Simulation summary

| Formula | Symmetry | Case | Method | Remark | Surface energy [J/m²] |
|---|---|---|---|---|---|
| (11-20)-oriented ordered Na0.5Li0.5Cl surface | R-3m | 11.3 Å thick film | PBE+D3(BJ) | doubtful: it includes the strain energy of another functional's geometry | 0.50 |